Computed values

cubic Co₂WZn (Fm3̄m, No. 225) / r²SCAN / net magnetic moment 0.5 μB per atom
BaSrAlTaO6 (P63/mmc) / an optimally tuned hybrid with spin-orbit coupling / calculated band gap 4.8 eV
tetragonal AlRbTe₂ (I4/mcm, No. 140) / r²SCAN / shear modulus 13 GPa / Young's modulus 31 GPa
IrOsSbTeSeS (Pc) / r²SCAN / calculated least direct gap 0.95 eV / calculated band gap with spin-orbit coupling 0.35 eV
triclinic Ag₃₂AsN₁₅O₁₆S₈ (P1, No. 1) / r2SCANh / calculated band gap with spin-orbit coupling 1.74 eV / density 6.33 g/cm³ / energy above competing phases 404 meV/atom
chalcopyrite As₂SiZn / HSE06 with spin-orbit coupling where it matters, averaged at 300 K, over all directions / mean hole mass in HSE06 0.37 mₑ
CdI2-type S₂Si / HSE06+D3 / calculated band gap 2.2 eV
monoclinic Cu₂GeHgSe₂Te₂ (C2, No. 5) / HSE06 / calculated band gap 0.4 eV